Calculated properties

non-crystalline SiO₂ with 4.1 surface OH groups per square nanometer, bis(cyclopentadienyl)ruthenium adsorbed on a full inhibitor layer of bis(dimethylamino)dimethylsilane (bound by SiMe2(NMe2)2 + H* → SiC4H12N* + C2H7N; 2.1 per nm²), less one molecule per cell,, 1.45 nm² periodic slab model | HSE06-D3(BJ)//r²SCAN+rVV10 (remark: not checked against measurements; one patch of a glass that a learned potential made; the reference layer relaxed to a lower form; the slab has a lower form) | energy of molecular adsorption, with negative values meaning bound -0.80 eV
bcc Mo(110) / D022 Al3Hf(112) junction, stack given from the bottom up, 12/3 in-plane cell matching, maximum strain 0.8%, parallel close-packed rows | r²SCAN (remark: an idealized interface) | d_int between the lower Mo and the upper Al₃Hf 2.27 Å | interfacial Mo-Al bond length (shortest), lower Mo and upper Al₃Hf 2.62 Å | interfacial Mo-Hf bond length (shortest), lower Mo and upper Al₃Hf 2.74 Å
V_O in a-In-Ga-O (In:Ga = 1:5), 180-atom supercell, sample 5 | r²SCAN + transition-state theory (remark: a learned potential made the glass; not checked against measurements) | common logarithm of the defect's effective diffusion coefficient in cm² s⁻¹, 100 °C, E_F = E_C, trapping at charge 0 included -20.3 | common logarithm of the defect's effective diffusion coefficient in cm² s⁻¹, 200 °C, E_F = E_C, trapping at charge 0 included -16.4 | common logarithm of the defect's effective diffusion coefficient in cm² s⁻¹, 300 °C, E_F = E_C, trapping at charge 0 included -13.8 | common logarithm of the defect's effective diffusion coefficient in cm² s⁻¹, 400 °C, E_F = E_C, trapping at charge 0 included -12.0
gas-phase ion-pair formation e⁻ + Rh(Me-amd)(C2H4)2 → Rh(Me-amd)(C2H4)⁻ + C2H4⁺ + e⁻, Me-amd: N,N'-dimethylacetamidinato | ωB97M-V//ωB97X-D3(BJ) (remark: not checked against measurements) | reaction threshold energy from thermochemistry at 0 K 10.95 eV
Si-terminated bare CoSi₂(111) surface (outermost trilayer Si-Co-Si), C atom (bonded to O and Co; C-O 1.14 Å, C-Co 1.75 Å) of intact adsorbed Co(CO)3(NO), areal coverage of 0.91 per square nanometer | RPBE ΔSCF on r²SCAN+rVV10 geometries (remark: its lab check passed, but had no case like this; at best metastable, as a reacted form is lower) | C 1s XPS peak position on a Fermi-referenced binding-energy scale calibrated with one measured line 286.32 eV
CsCl-type RuAl(110) / 6 atomic planes of rock-salt TiN(001) / CsCl-type RuAl(110) junction, layers named in order from the bottom, domain matching 7:10:7 in surface cells, strain within 0.9%, close-packed rows offset in azimuth by 9° then 9° relative to the preceding layer | r²SCAN (remark: this method missed its lab check; an idealized interface; it has moments that may be an artifact) | W_adh of the upper RuAl on TiN 2.22 J m⁻²
gas-phase reaction SiH3Cl → SiHCl + H2 | CCSD(T)//PBE0-D3(BJ) (remark: the same calculation in ωB97M-V missed its lab check) | enthalpy of activation, ΔH‡, at T = 298 K for one step 265.0 kJ/mol
clean Rh(111), Hf atom (in Cl3Hf; bonded to 3 Cl, and to 3 Rh of the surface) of the adsorbed product of the step HfCl4 → HfCl3* + Cl*, areal coverage of 1.01 per square nanometer | r²SCAN+rVV10 (remark: the product may have lower forms) | shortest Hf–Cl bond 2.33 Å | max. Hf-Cl bond distance 2.41 Å | shortest Hf–Rh bond length to the surface 2.46 Å | largest Hf(adsorbate)–Rh(surface) bond distance 2.89 Å | height relative to the topmost heavy atom of the surface before adsorption 2.2 Å
Ti(C2H5)(CH3)Cl2 adsorbed on Al-terminated γ-TiAl(110) | r²SCAN+rVV10//rev-vdW-DF2 (remark: the same calculation in rev-vdW-DF2 missed its lab check; the slab's lower magnetic state isn't used) | formation energy referenced to solid Ti and gas-phase CH₄, HCl and H₂ -2.76 eV
free-standing 2H-WS₂ monolayer with Cu at the W site | HSE (remark: the spin is unsure; such sites, shapes and spins missed their lab check) | net spin magnetic moment (q = 0) 1 μ_B | net spin magnetic moment (q = -1) 4 μ_B
isolated neutral Zr–Mo diatomic system, lowest electronic state found, relative to the separated-atom limit | scalar-relativistic LDA (remark: not checked against measurements) | potential energy of interaction with the atoms 0.7 Å apart 815.0 eV | potential energy of interaction with the atoms 0.8 Å apart 497.2 eV | potential energy of interaction with the atoms 0.9 Å apart 299.9 eV | potential energy of interaction with the atoms 1 Å apart 179.1 eV | potential energy of interaction with the atoms 1.1 Å apart 106.4 eV | potential energy of interaction with the atoms 1.2 Å apart 62.20 eV
electron-impact fragmentation of NbOF₃ gas into the cation NbOF₂⁺ and the atomic anion F⁻ | r²SCAN-D4//ωB97X-D3(BJ) (remark: not checked against measurements) | reaction threshold energy from thermochemistry at 0 K 11.74 eV